Calculated properties

Q: What does r2SCAN+rVV10, from the optical spectrum give for BaBiI (barium bismuth iodide) (No. 129)?
A: The Drude plasma frequency is 4.70 eV.

Task: estimate the r2SCAN, from the optical spectrum result for LuMgAl intermetallic (No. 189).
Answer: Drude plasma frequency 2.48 eV

Task: estimate the r2SCAN, from the optical spectrum result for YMgAg intermetallic (No. 189).
Answer: Drude plasma frequency 3.85 eV

Q: What does r2SCAN, from the optical spectrum give for Mg3Pt3Ge2Bi (No. 119)?
A: The Drude plasma frequency is 5.42 eV.